Crystal & Symmetry & System & Theory & Remark & Result \\
\hline
AlGaCuO4 & Cm & - & MACE-MPA-0 (machine-learned potential) & - & volume 10.6 Å³/atom \\
Sn$_2$GeSi (11$\bar{2}$0) surface & P3m1 & 6.3 Å film with H-terminated surfaces & PBEsol & - & ionization potential 5.00 eV \\
CuPt-ordered Ga$_2$PAs (11$\bar{2}$0) surface & - & thickness t = 4.0 Å & LDA & doubtful: it includes the strain energy of another functional's geometry & surface energy 0.83 J/m2 \\
CaHCl & P63/mmc & (11-20) surface, 3.8 Å film & HSE06@PBE & - & ionization potential 6.39 eV \\
SiSn & P3m1 & Ge-on-Si substitution (Ge$_{\mathrm{Si}}$) (next to 4 Si), 1 in every 12 substituted & PBEsol & - & substitution energy -0.14 eV \\
Na$_6$PbO$_5$ (100) surface & I4mm & thickness t = 11.7 Å & optB88-vdW & - & electron affinity 3.68 eV \\
Ga$_2$AlN$_3$ (11$\bar{2}$0) surface & P3m1 & thickness t = 7.9 Å & HSE06@PBE & - & ionization potential 6.52 eV \\
InGaAl2O6 & P-3m1, #164 & Sn-on-Al substitution, 1 of 8 replaced & vdW-DF & doubtful: it includes the strain energy of another functional's geometry & substitution energy 6.49 eV \\
TiPtSe$_3$Te & - & As-on-Te substitution (As$_{\mathrm{Te}}$) in a sheet, doped with 12.5% arsenic & PBEsol & - & height between the outermost atoms 3.505 Å; mean distance from the doped site to its 3 nearest neighbours 2.622 Å; change in area per atom -0.948 % \\
MnBi & - & (10-10) film, about 11 Å thick, with P for the outermost Bi & PBEsol & - & magnetic moment 1.79 μB/atom \\
In$_3$GaSe$_3$S & Cm & - & r2SCAN+D3(BJ) & - & mean spacing of the layers 8.313 Å \\
SnSiO$_4$ (100) surface & Pmn2$_1$ & thickness t = 7.5 Å & PBE & - & mean distance to the nearest neighbour 1.837 Å; distance between the film's outermost nuclei 6.757 Å; shortest distance between two atoms 1.638 Å \\
TaNbO$_5$ & Pmc2$_1$ & - & MACE-MPA-0 (machine-learned potential) & - & energy of mixing from Ta2O5 and Nb2O5 in the Pbam structure 0.258 meV/atom \\
rocksalt titanium nitride (001) surface & - & thickness t = 10.5 Å & WC & doubtful: it includes the strain energy of another functional's geometry & surface energy 1.49 J/m2 \\
RuIr & C2/m & (100) surface, 8.8 Å film & PBEsol & - & surface energy 2.83 J/m2 \\
Zr$_3$Ag$_3$Sn$_2$ & P4mm & - & PBE & doubtful: it includes the strain energy of another functional's geometry & formation energy -0.20 eV/atom \\